Calculated properties

Calculations on the recoil ejection of Si(OH)2 from the surface of Si0.5Ge0.5(100)-(2 × 1) with singly H-capped dimer atoms and 13.1 × 10¹⁴ cm⁻² of added O (center-of-mass impulse on Si(OH)2 along the outward normal, with its Si atom 1.80 Å below the highest atom and 2 Si-O bonds to the substrate, cell area 1.22 nm², T = 0 K) with r²SCAN yield a mean length of its Si–O bonds with the surface prior to the kick of 1.62 Å, an average length of the Si-O bonds within the group before the kick of 1.63 Å, an average length of the O-H bonds within the group before the kick of 0.96 Å, a summed Bader atomic charges of the moiety before the momentum kick of 1.64 e and a mean Bader charge ⟨q_O⟩ of its bonding partners before the recoil of -1.53 e.